Computed values

Formula	Space group	System	Theory	Remark	Result
CsH2PO4	P21/m	-1.5% uniaxial strain along [001]	AM05	-	energy relative to the unstrained cell 0.281 meV/atom; uniaxial stress, positive in tension -0.418 GPa
ordered InTe$_{0.5}$S$_{0.5}$	Fmmm	+0.5% (001) biaxial strain	r2SCAN meta-GGA	-	energy relative to the unstrained cell 0.223 meV/atom; mean in-plane stress, positive in tension 0.275 GPa
TiO2(B)	C2/m	-2% uniaxial strain along [010]	PET-OMat-S (machine-learned potential)	-	energy relative to the unstrained cell 3.560 meV/atom; uniaxial stress, positive in tension -4.492 GPa
Sr2CuO3	Immm	-2.4% biaxial strain in the (001) plane	PET-OMat-S (machine-learned potential)	-	energy relative to the unstrained cell 9.862 meV/atom; mean in-plane stress, positive in tension -4.676 GPa
ScGaAl2O6	R3	+4.5% biaxial strain in the (0001) plane, other dimensions held	CHGNet 0.3.0 (machine-learned potential)	-	energy relative to the unstrained cell 55.08 meV/atom; mean in-plane stress, positive in tension 19.09 GPa
CdZn2S3	P3m1	+1.2% biaxial strain in the (0001) plane	DFT-LDA	-	energy relative to the unstrained cell 2.422 meV/atom; mean in-plane stress, positive in tension 1.631 GPa
SSeW	R3m	+1.5% equibiaxial strain in (0001), other strain components zero	PBE+D3(BJ)	-	energy relative to the unstrained cell 6.681 meV/atom; mean in-plane stress, positive in tension 3.858 GPa
CdMg$_2$O$_4$Zn	P4/mmm	-1% (110) biaxial strain	MACE-MPA-0 (machine-learned potential)	-	energy relative to the unstrained cell 1.854 meV/atom; mean in-plane stress, positive in tension -2.728 GPa
In5Sb4Bi	R3m	+2.4% biaxial strain in the (0001) plane	PET-OMat-S+D3(BJ) (machine-learned potential)	-	energy relative to the unstrained cell 10.15 meV/atom; mean in-plane stress, positive in tension 1.788 GPa
AuIn$_2$Sn$_2$	C2/c	+1.2% axial strain in the [001] direction	DFT (PBE)	doubtful	energy relative to the unstrained cell 0.315 meV/atom
ordered Hf$_{0.5}$Zr$_{0.5}$N	P$\bar{6}$m2	+1.6% (0001) biaxial strain	PET-OMAD-S (machine-learned potential)	-	energy relative to the unstrained cell 9.595 meV/atom; mean in-plane stress, positive in tension 8.233 GPa
AsCs$_2$SeY	P$\bar{6}$m2	+1.6% axial strain in the [11$\bar{2}$0] direction	DFT (PBE)	-	energy relative to the unstrained cell 0.096 meV/atom; uniaxial stress, positive in tension 0.069 GPa